Ti-Fe-Ga compound Ti4Fe2Ga5 [P2/m] by r²SCAN+SOC -> magnetic anisotropy constant K 0.0028 MJ/m³, magnetocrystalline anisotropy energy 0.0015 meV per magnetic atom
yttrium iron aluminum carbide (Y2FeAlC) [P4/mmm] by r²SCAN+SOC -> magnetic anisotropy constant K 0.22 MJ/m³, magnetocrystalline anisotropy energy 0.13 meV per magnetic atom
cesium rubidium chromium hydride (Cs2RbCrH6) [Fm-3m] by r²SCAN+SOC -> magnetic anisotropy constant K -0.014 MJ/m³, magnetocrystalline anisotropy energy -0.017 meV per magnetic atom
radium tantalum molybdenum oxide (Ra2TaMoO6) [Fm-3m] by r²SCAN+SOC -> magnetic anisotropy constant K 0.13 MJ/m³, magnetocrystalline anisotropy energy 0.11 meV per magnetic atom
Co-In-Sn compound CoIn2Sn [Cmcm] by r²SCAN+SOC -> magnetic anisotropy constant K 0.048 MJ/m³, magnetocrystalline anisotropy energy 0.026 meV per magnetic atom
Zr-Mo-Co compound Zr2MoCo [P4/mmm] by r²SCAN+SOC -> magnetic anisotropy constant K -0.080 MJ/m³, magnetocrystalline anisotropy energy -0.035 meV per magnetic atom
Ni-Pd-Pt-Cu compound NiPdPtCu [I-4m2] by r²SCAN+SOC -> magnetic anisotropy constant K -2.86 MJ/m³, magnetocrystalline anisotropy energy -0.94 meV per magnetic atom
Co-Zn-Al compound Co5ZnAl4 [P4/mmm] by r²SCAN+SOC -> magnetic anisotropy constant K 0.38 MJ/m³, magnetocrystalline anisotropy energy 0.054 meV per magnetic atom
C14H32Gd2O28 [P-1] by r²SCAN+SOC -> magnetic anisotropy constant K 0.015 MJ/m³, magnetocrystalline anisotropy energy 0.030 meV per magnetic atom
Sc-Co-Rh compound Sc4CoRh2 [R-3m] by r²SCAN+SOC -> magnetic anisotropy constant K 0.11 MJ/m³, magnetocrystalline anisotropy energy 0.088 meV per magnetic atom
V-Mn compound V5Mn [C2/m] by r²SCAN+SOC -> magnetic anisotropy constant K 0.0067 MJ/m³, magnetocrystalline anisotropy energy 0.0011 meV per magnetic atom
MgWF6 [R-3] by r²SCAN+SOC (remark: may be wrong, to judge by measurements) -> magnetic anisotropy constant K -46.5 MJ/m³, magnetocrystalline anisotropy energy -31 meV per magnetic atom
Fe6GeSi [P4/mmm] by r²SCAN+SOC -> magnetic anisotropy constant K 0.0097 MJ/m³, magnetocrystalline anisotropy energy 0.0010 meV per magnetic atom
Mn-Co compound MnCo4 [I4/m] by r²SCAN+SOC -> magnetic anisotropy constant K -0.19 MJ/m³, magnetocrystalline anisotropy energy -0.013 meV per magnetic atom
Cr-Co-Pd compound Cr2CoPd9 [P4/mmm] by r²SCAN+SOC -> magnetic anisotropy constant K -0.31 MJ/m³, magnetocrystalline anisotropy energy -0.11 meV per magnetic atom
KGeVSe3 [P21/m] by r²SCAN+SOC -> magnetic anisotropy constant K 0.036 MJ/m³, magnetocrystalline anisotropy energy 0.034 meV per magnetic atom
Ni-Al compound Ni4Al [I4/m] by r²SCAN+SOC -> magnetic anisotropy constant K -0.42 MJ/m³, magnetocrystalline anisotropy energy -0.036 meV per magnetic atom
MnZn2Ga [P4/mmm] by r²SCAN+SOC -> magnetic anisotropy constant K 0.086 MJ/m³, magnetocrystalline anisotropy energy 0.030 meV per magnetic atom, anisotropy field 0.33 T
Ca2Co3As4 [P-4m2] by r²SCAN+SOC -> magnetic anisotropy constant K 0.080 MJ/m³, magnetocrystalline anisotropy energy 0.026 meV per magnetic atom
MnRhAs2 [Pmn21] by r²SCAN+SOC -> magnetic anisotropy constant K 0.29 MJ/m³, magnetocrystalline anisotropy energy 0.12 meV per magnetic atom, anisotropy field 1.2 T, magnetic hardness parameter √(K/(μ₀M_s²)) 0.98, theoretical limit of the magnetic energy product (BH)_max 76 kJ/m³
GdTeCl [P4/nmm] by r²SCAN+SOC -> magnetic anisotropy constant K 0.92 MJ/m³, magnetocrystalline anisotropy energy 0.44 meV per magnetic atom
Fe-Pd-Bi compound FePd6Bi [P4/mmm] by r²SCAN+SOC -> magnetic anisotropy constant K -0.37 MJ/m³, magnetocrystalline anisotropy energy -0.29 meV per magnetic atom
Y-Co-Al compound Y2Co2Al [Immm] by r²SCAN+SOC -> magnetic anisotropy constant K 0.20 MJ/m³, magnetocrystalline anisotropy energy 0.060 meV per magnetic atom, anisotropy field 1.8 T, magnetic hardness parameter √(K/(μ₀M_s²)) 1.81, theoretical limit of the magnetic energy product (BH)_max 15 kJ/m³
monoclinic NiCo2Se4 [C2/m] by r²SCAN+SOC -> magnetic anisotropy constant K 0.0090 MJ/m³, magnetocrystalline anisotropy energy 0.0065 meV per magnetic atom